Calculated properties

| formula | space group | case | functional | remark | result | measured |
|---|---|---|---|---|---|---|
| Au2Cu13 | P-1 | Ag atom occupying an Au lattice site, 1 out of 4 | r²SCAN+SOC | doubtful: it includes the strain energy of another functional's geometry | energy of substitution 0.50 eV | - |
| FePd5Sb | P4/mmm | neutral Sb monovacancy, 28 atoms per supercell | DFT-PBEsol | - | near-Fermi-level density of states (DOS, window half-width ≈ 0.4 eV) 0.677 states/eV per atom; net spin magnetization integrated over the cell 0.000 Bohr magnetons; largest on-site spin moment 3.419 Bohr magnetons | - |
| Cu2SnCl6 | R-3 | - | r²SCAN+D3(BJ) | doubtful | reciprocal of the direction-averaged inverse hole effective mass 4.191 m0 | - |
| Mg3Ga2SnO8 | Cm | Al atom occupying a Mg lattice site (site 1 of 3), 1 out of 6 | DFT (LDA) | doubtful: it includes the strain energy of another functional's geometry | energy of substitution -0.74 eV | - |
| Zr2TiRuN4 | P2_1/m | (010) face, t_film = 6.4 Å | SevenNet-0 (machine-learned potential) | - | surface energy 1.38 J/m² | - |
| BaPbAlBiO6 | F-43m | - | hybrid DFT (HSE06) | - | heat of formation -1.84 eV atom⁻¹ | - |
| Zn2VO4 | Fd-3m | - | DFT (r2SCAN) | - | mass density 5.513 g/cc; mean nearest-neighbour distance 1.897 Å; lattice parameter a 8.397 Å; mean separation ⟨d⟩ between zinc and its 6 closest neighbors 2.100 Å | density = 5200 kg/m³, a = 8.38 Å (inverse spinel) |
| In2GeGa2Te5 | Cm | Pb atom occupying a Ga lattice site (site 2 of 2), 1 out of 6 | r²SCAN+SOC | - | near-Fermi-level density of states (DOS, window half-width ≈ 0.4 eV) 0.312 states/eV per atom | - |
| HfZn3Ga3 | R-3m | - | HSEsol | - | near-Fermi-level density of states (DOS, window half-width ≈ 0.4 eV) 0.228 states/eV per atom; Hill-averaged shear modulus G_H 54.28 GPa; Hill-averaged Young's modulus 135.5 GPa; C11 200.1 GPa; C12 58.00 GPa; C13 34.17 GPa | - |
| ZnSiO3 | Pnc2 | - | DFT-PBEsol | - | m_e* 0.31 m0 | - |
| Ga7AlN5As3 | P3m1 | Sn atom occupying a Ga lattice site (next to 1 N), 1 out of 14 | PET-OMAD-S (machine-learned potential) | - | energy of substitution 1.66 eV | - |
| Mg2Cd3Zn3O8 | Pm | neutral antisite Zn on the Mg sublattice (site 1 of 2), 32-atom supercell, elemental reference states | DFT (LDA) | doubtful: it includes the strain energy of another functional's geometry | formation energy E_f 2.45 eV | - |
| PbN3Br | Pnma | (010) surface, 4.2 Å film | WC | - | electron affinity 3.40 eV | - |
| PdF4 (palladium tetrafluoride) | Fdd2 | (100) face, t_film = 6.9 Å | DFT-PBEsol | - | electron work function 8.67 eV | - |
| BaMgAsF | P4/nmm | (100) face, t_film = 8.7 Å | hybrid DFT (HSE06) | - | mean nearest-neighbour distance 2.569 Å; z_max − z_min of the slab's atomic positions 6.512 Å; shortest interatomic distance d_min 2.497 Å | - |
| elpasolite Rb2NaAlF6 | Fm-3m | Pb atom occupying an Al lattice site, 1 out of 4 | hybrid DFT (HSE06) | doubtful: it includes the strain energy of another functional's geometry | energy of substitution 8.10 eV | - |